DFT results

[optB88-vdW] tetragonal Ti2NbC2N (I4mm, No. 107): density of states within about 0.2 eV of the Fermi level = 0.362 states/eV per atom
[DFT-PBEsol] cubic Ag3ZnIn8 (Pm-3m, No. 221): formation energy = 0.0 eV/atom
[PET-OMat-S (machine-learned potential)] tetragonal Cr2Fe5 (I4/mmm, No. 139) (remark: without LO-TO splitting): highest zone-center phonon frequency = 299 cm-1
[HISS] hcp Ti(10-11), d_slab = 19.8 Å (remark: doubtful: it includes the strain energy of another functional's geometry): surface energy = 2.3 J/m2; vs observed: Ti (P63/mmc): mean surface energy 1.7 J/m²
[DFT-HSE06] monoclinic Ga2Al2B3P7 (Cm, No. 8): calculated widest gap near the Fermi level = 1.346 eV, calculated gap between filled and empty levels = 1.346 eV
[DFT-r2SCAN] tetragonal HfSe4 (P4/mcc, No. 124): density = 6.607 g/cm³, mean distance to the nearest neighbour = 2.530 Å, lattice constant a = 5.994 Å, lattice constant c = 6.916 Å, mean distance from Se to its 3 nearest neighbours = 2.669 Å
[r2SCANh] rhombohedral Sb4Te3 (R-3m, No. 166) (remark: doubtful): calculated widest gap near the Fermi level = 0.263 eV, calculated gap between filled and empty levels = 0.263 eV
[DFT-PBEsol] BeCdSe2 (Pmc21): bulk modulus = 63 GPa
[PET-OMat-S (machine-learned potential)] Ca2Ni2Zn (Immm), neutral Ni vacancy, 40-atom cell, from the pure elements: formation energy = 0.8 eV
[SevenNet-l3i5 (machine-learned potential)] cubic NaRhF6 (Fm-3m, No. 225): formation energy = -1.8 eV/atom
[PET-OMat-S (machine-learned potential)] triclinic Y2Sc2Ag3Hg5 (P1, No. 1) (remark: doubtful: the cell and its end members may not have kept one structure): energy of mixing from YScAg4 and YScHg4 in the C2/m structure = 0.595 meV/atom
[r2SCAN-L] Ti4NiAl7 (Immm), (001) surface, 18.0 Å film: work function = 4.2 eV